DFT results

Formula & Space group & Theory & Result & experiment \\
\hline
rhombohedral As$_{3}$Ni$_{4}$Se$_{5}$ & R3 & r2SCAN+rVV10 & calculated density 7.07 g/cm3; energy above the lowest-energy combination of other phases 18 meV atom⁻¹; atomisation energy per atom 3.85 eV atom⁻¹; D(E$_{F}$) 0.42 per eV per atom & - \\
tetragonal InSn$_{7}$Zr$_{4}$ & I$\bar{4}$m2 & r2SCAN & calculated density 7.90 g/cm3; energy above the lowest-energy combination of other phases 0 meV atom⁻¹; atomisation energy per atom 4.43 eV atom⁻¹; D(E$_{F}$) 0.20 per eV per atom & - \\
hexagonal Ca$_{2}$IIrPd & P$\bar{6}$m2 & r2SCAN & calculated density 6.24 g/cm3; atomisation energy per atom 4.20 eV atom⁻¹; D(E$_{F}$) 0.288 per eV per atom & - \\
Rb3Cd7 & Cmmm & r2SCAN & calculated density 5.01 g/cm3; energy above the lowest-energy combination of other phases 32 meV atom⁻¹; atomisation energy per atom 1.03 eV atom⁻¹; D(E$_{F}$) 0.63 per eV per atom & - \\
Th2SbN2 & I4/mmm & r2SCAN & calculated density 8.94 g/cm3; energy above the lowest-energy combination of other phases -27 meV atom⁻¹; atomisation energy per atom 6.53 eV atom⁻¹; D(E$_{F}$) 0.17 per eV per atom & density = 9.17 g/cm³ ((Na0.25Bi0.75)2O2Cl type, X-ray density) \\
monoclinic As$_{4}$Ni$_{4}$Zr$_{3}$ & Pm & r2SCAN & calculated density 7.57 g/cm3; energy above the lowest-energy combination of other phases 40 meV atom⁻¹; atomisation energy per atom 5.13 eV atom⁻¹; D(E$_{F}$) 0.20 per eV per atom & - \\
tetragonal MgO$_{4}$Sb$_{2}$ & P4$_{2}$/mbc & r2SCAN & calculated density 5.11 g/cm3; energy above the lowest-energy combination of other phases -53 meV atom⁻¹; atomisation energy per atom 4.51 eV atom⁻¹ & density = 5.09 g/cm³ \\
monoclinic IrNi$_{5}$ & C2/m & r2SCAN & calculated density 11.92 g/cm3; energy above the lowest-energy combination of other phases 15 meV atom⁻¹; atomisation energy per atom 5.03 eV atom⁻¹; D(E$_{F}$) 1.09 per eV per atom & - \\
zinc-blende CdTe & - & r2SCAN & calculated density 5.65 g/cm3; energy above the lowest-energy combination of other phases -333 meV atom⁻¹; atomisation energy per atom 2.24 eV atom⁻¹ & density = 5.8569 g/cm³ (sphalerite, 298 K, X-ray density), cohesive energy = 96 kcal/mol, or 2.08 eV per atom (four-coordinate structure) \\
orthorhombic BaOSZn & Cmcm & r2SCAN+rVV10 & calculated density 5.41 g/cm3; energy above the lowest-energy combination of other phases -40 meV atom⁻¹; atomisation energy per atom 4.54 eV atom⁻¹ & - \\
rhombohedral In$_{3}$Te$_{2}$ & R$\bar{3}$m & r2SCAN & calculated density 6.42 g/cm3; energy above the lowest-energy combination of other phases 37 meV atom⁻¹; atomisation energy per atom 2.69 eV atom⁻¹; D(E$_{F}$) 0.33 per eV per atom & - \\
tetragonal Bi$_{2}$InTe & P4/mmm & r2SCAN+rVV10 & calculated density 8.58 g/cm3; energy above the lowest-energy combination of other phases 96 meV atom⁻¹; atomisation energy per atom 2.69 eV atom⁻¹; D(E$_{F}$) 0.56 per eV per atom & - \\
CaAl2Si2-type As$_{2}$BaMg$_{2}$ & - & r2SCAN & calculated density 4.13 g/cm3; energy above the lowest-energy combination of other phases -123 meV atom⁻¹; atomisation energy per atom 3.39 eV atom⁻¹ & - \\
kesterite Cu$_{2}$SiTe$_{4}$Zn & - & r2SCAN & calculated density 5.71 g/cm3; atomisation energy per atom 3.11 eV atom⁻¹ & Cu2SiTe4Zn (stannite, I-42m): density = 5.77 g/cm³ (300 K, X-ray) \\
tetragonal Ni$_{4}$P$_{2}$Y & P4$_{2}$/mnm & r2SCAN & calculated density 7.19 g/cm3; energy above the lowest-energy combination of other phases 9 meV atom⁻¹; atomisation energy per atom 5.07 eV atom⁻¹; D(E$_{F}$) 0.72 per eV per atom & - \\
rhombohedral Al$_{2}$Ca$_{3}$O$_{6}$ & R$\bar{3}$ & r2SCAN+rVV10 & calculated density 3.02 g/cm3; energy above the lowest-energy combination of other phases 65 meV atom⁻¹; atomisation energy per atom 6.12 eV atom⁻¹ & Al2Ca3O6 (phase not stated): density = 3.038 g/cm³ (298 K, cubic) \\
monoclinic Ag$_{4}$HgI$_{6}$ & Cc & r2SCAN & calculated density 5.68 g/cm3; energy above the lowest-energy combination of other phases 12 meV atom⁻¹; atomisation energy per atom 2.09 eV atom⁻¹ & - \\
trigonal C$_{2}$TiV$_{3}$Zn$_{2}$ & P3m1 & r2SCAN & calculated density 6.00 g/cm3; energy above the lowest-energy combination of other phases 43 meV atom⁻¹; D(E$_{F}$) 0.66 per eV per atom & - \\
hexagonal B$_{6}$Ta$_{2}$Tm & P6/mmm & r2SCAN & calculated density 11.35 g/cm3; energy above the lowest-energy combination of other phases 41 meV atom⁻¹; D(E$_{F}$) 0.20 per eV per atom & - \\
orthorhombic GaO$_{3}$Tb & Pnma & r2SCAN & calculated density 8.33 g/cm3; energy above the lowest-energy combination of other phases 24 meV atom⁻¹ & - \\
Nb4As3 & Cmcm & r2SCAN+rVV10 & calculated density 8.15 g/cm3; energy above the lowest-energy combination of other phases 25 meV atom⁻¹; atomisation energy per atom 5.91 eV atom⁻¹; D(E$_{F}$) 0.50 per eV per atom & - \\
cubic Na$_{2}$O$_{4}$W & Fd$\bar{3}$m & r2SCAN & calculated density 5.20 g/cm3; energy above the lowest-energy combination of other phases -78 meV atom⁻¹; atomisation energy per atom 5.41 eV atom⁻¹ & - \\
tetragonal KNb$_{2}$O$_{6}$Sr & P4/mmm & r2SCAN+rVV10 & calculated density 5.27 g/cm3; energy above the lowest-energy combination of other phases -18 meV atom⁻¹; atomisation energy per atom 6.39 eV atom⁻¹; D(E$_{F}$) 0.18 per eV per atom & - \\
orthorhombic O$_{3}$RaTi & Amm2 & r2SCAN & calculated density 7.66 g/cm3; energy above the lowest-energy combination of other phases -18 meV atom⁻¹; atomisation energy per atom 6.22 eV atom⁻¹ & - \\
half-Heusler RuSbTa & - & r2SCAN & calculated density 11.52 g/cm3; energy above the lowest-energy combination of other phases -131 meV atom⁻¹; atomisation energy per atom 6.03 eV atom⁻¹ & - \\
melilite-type Be$_{2}$Er$_{2}$GeO$_{7}$ & - & r2SCANh & calculated density 7.03 g/cm3; energy above the lowest-energy combination of other phases -8 meV atom⁻¹ & - \\
cubic Be$_{17}$Ca$_{12}$O$_{29}$ & F$\bar{4}$3m & r2SCAN & calculated density 2.68 g/cm3; energy above the lowest-energy combination of other phases 21 meV atom⁻¹; atomisation energy per atom 6.02 eV atom⁻¹ & - \\
lanarkite (O$_{5}$Pb$_{2}$S) & - & r2SCAN & calculated density 6.95 g/cm3; energy above the lowest-energy combination of other phases -13 meV atom⁻¹; atomisation energy per atom 4.37 eV atom⁻¹ & density = 6.92 g/cm³ (lanarkite, single crystal, flotation) \\
trigonal Fe$_{2}$MoO$_{9}$Sr$_{3}$ & P$\bar{3}$c1 & r2SCAN+U & calculated density 5.55 g/cm3; energy above the lowest-energy combination of other phases -6 meV atom⁻¹ & - \\
hexagonal OSrTeZn & P6$_{3}$mc & r2SCAN & calculated density 5.25 g/cm3; energy above the lowest-energy combination of other phases 12 meV atom⁻¹; atomisation energy per atom 3.92 eV atom⁻¹ & - \\
orthorhombic CsMnSe$_{3}$Sm & Cmcm & r2SCAN & calculated density 4.96 g/cm3; energy above the lowest-energy combination of other phases -10 meV atom⁻¹ & - \\
trigonal FeHfI$_{6}$ & P$\bar{3}$1c & r2SCAN+rVV10 & calculated density 5.67 g/cm3; energy above the lowest-energy combination of other phases 7 meV atom⁻¹; atomisation energy per atom 3.30 eV atom⁻¹ & - \\